[r2SCAN meta-GGA] Sb2O5 (#15): heat of formation = -1.42 eV/atom [measured: formation enthalpy -230 kcal/mol (291 K)]
[r2SCAN meta-GGA] LaAu11Al (#12): unsigned quadrupole coupling constant (QCC) of Al = 7.73 MHz, highest nuclear quadrupole resonance frequency of aluminum = 2.32 MHz
[HSE06 hybrid DFT] Na3Bi2PuS6 (#12): calculated energy band gap = 2.69 eV
[r2SCAN meta-GGA] Sr2ZrRh4Sb3 (P-4m2): density of electronic states at εF = 0.52 per eV per atom
[r2SCAN meta-GGA] Rh2ZnSn2 (#127): optical reflectivity R at 450 nm = 39 %, optical reflectivity R at 550 nm = 51 %, optical reflectivity R at 633 nm = 54 %, optical reflectivity R at 650 nm = 55 %
[r2SCAN meta-GGA] La4PNS2 (#10): EFG tensor eigenvalue Vzz for P = 0.42 ×10²¹ V/m², P-site field-gradient asymmetry parameter = 0.42, EFG tensor eigenvalue Vzz for N = -0.28 ×10²¹ V/m², N-site field-gradient asymmetry parameter = 0.66, unsigned quadrupole coupling constant (QCC) of N = 0.140 MHz, highest nuclear quadrupole resonance frequency of nitrogen = 0.128 MHz
[r2SCAN meta-GGA] olivine-type NaLuGeO4: a-axis electron effective mass = 0.41 m_0, electron m* (∥ c) = 0.44 m_0, me* along b = 0.44 m_0
[r2SCAN+rVV10] La2AuSb (Cmcm): density of electronic states at εF = 0.64 per eV per atom